Simulation summary

Calculations on Ag3VSe4 [P-43m] with r2SCAN+rVV10 yield a crystal density of 5.09 g cm⁻³, an energy above the lowest-energy combination of other phases of 66 meV per atom and a cohesive energy (E$_{coh}$) of 3.49 eV atom⁻¹. With r2SCAN, we obtain for BaO [Cmcm] a crystal density of 5.75 g cm⁻³, an energy above the lowest-energy combination of other phases of 113 meV per atom and a cohesive energy (E$_{coh}$) of 5.09 eV atom⁻¹. When BaO (halite type, Fm-3m) is measured, the density is 6.02 g/cm³. When BaO (rock salt, Fm-3m) is measured, the cohesive energy is 235 kcal/mol, or 5.095 eV per atom. Calculations on AsCrO$_4$ [Cmcm] with r2SCAN yield a crystal density of 4.77 g cm⁻³, an energy above the lowest-energy combination of other phases of 21 meV per atom and a cohesive energy (E$_{coh}$) of 4.72 eV atom⁻¹. With r2SCAN, we obtain for Be$_{11}$Ga$_2$Pd$_{13}$ [Cmmm] a crystal density of 8.85 g cm⁻³, a cohesive energy (E$_{coh}$) of 4.44 eV atom⁻¹ and a total DOS at the Fermi energy of 0.361 per eV per atom. Calculations on O$_3$W [Pnma] with r2SCAN+U yield a crystal density of 7.46 g cm⁻³ and an energy above the lowest-energy combination of other phases of 82 meV per atom. In the lab, O3W (P21/c) shows a density of 7.16 g/cm³ (specific gravity). Calculations on Ca4Ta2O9 [P-3c1] with r2SCAN yield a crystal density of 5.49 g cm⁻³, an energy above the lowest-energy combination of other phases of 16 meV per atom and a cohesive energy (E$_{coh}$) of 6.63 eV atom⁻¹. Calculations on Cu$_6$IrO$_8$ [C2/m] with r2SCAN yield a crystal density of 7.37 g cm⁻³, an energy above the lowest-energy combination of other phases of 148 meV per atom, a cohesive energy (E$_{coh}$) of 4.21 eV atom⁻¹ and a total DOS at the Fermi energy of 0.32 per eV per atom. Calculations on Cu3Ir4O12 [Im-3] with r2SCAN yield a crystal density of 9.55 g cm⁻³, an energy above the lowest-energy combination of other phases of 72 meV per atom, a cohesive energy (E$_{coh}$) of 4.70 eV atom⁻¹ and a total DOS at the Fermi energy of 0.69 per eV per atom. Calculations on NaMgAl6Te10 [P1] with r2SCAN+rVV10 yield a crystal density of 4.29 g cm⁻³, an energy above the lowest-energy combination of other phases of 31 meV per atom and a cohesive energy (E$_{coh}$) of 3.43 eV atom⁻¹. With r2SCAN, we obtain for GeO$_4$Pb [I4$_1$/a] a crystal density of 8.42 g cm⁻³, an energy above the lowest-energy combination of other phases of 79 meV per atom and a cohesive energy (E$_{coh}$) of 4.34 eV atom⁻¹. With vdW-DF3-opt2, we obtain for PbSe$_2$Sn [Cm] a crystal density of 7.24 g cm⁻³ and an energy above the lowest-energy combination of other phases of 22 meV per atom. With r2SCAN, we obtain for Lu$_6$O$_{21}$Rh$_8$ [C2/c] a crystal density of 8.94 g cm⁻³, a cohesive energy (E$_{coh}$) of 5.80 eV atom⁻¹ and a total DOS at the Fermi energy of 0.066 per eV per atom. Calculations on BiBO3 [P21/c] with r2SCAN yield a crystal density of 6.19 g cm⁻³, an energy above the lowest-energy combination of other phases of 44 meV per atom and a cohesive energy (E$_{coh}$) of 5.34 eV atom⁻¹. With r2SCAN+rVV10, we obtain for Ge$_{12}$N$_{14}$O$_3$ [Cm] a crystal density of 4.75 g cm⁻³, an energy above the lowest-energy combination of other phases of 41 meV per atom and a cohesive energy (E$_{coh}$) of 4.74 eV atom⁻¹. Calculations on Ba$_6$CdNi$_2$O$_{18}$W$_3$ [P-3m1] with r2SCAN yield a crystal density of 7.69 g cm⁻³, an energy above the lowest-energy combination of other phases of 5 meV per atom and a cohesive energy (E$_{coh}$) of 5.88 eV atom⁻¹. With optB86b-vdW, we obtain for F$_{47}$HSb$_{16}$ [Cm] (ISPIN = 1) a crystal density of 4.61 g cm⁻³.